formula & system & functional & remark & result \\
\hline
(110) surface of tungsten carrying 0.9 Br per nm² on the terrace & etch step *WBr2 + *Br → WBr3(g) (the W is an adatom, and takes Br from the terrace), 1.13 nm² cell & r2SCAN+rVV10 & not checked against measurements; the open-shell product is less sure & reaction energy including product desorption 7.13 eV; desorption energy of the product molecule 5.97 eV \\
dissociation of adsorbed Si$_2$Cl$_6$ into 2 adsorbed SiCl$_3$ on the Ni/Si-terminated NiSi(111) surface & - & optB88-vdW//rev-vdW-DF2 & not checked against measurements & reaction energy relative to isolated adsorbed species, without coadsorbate interactions -1.75 eV \\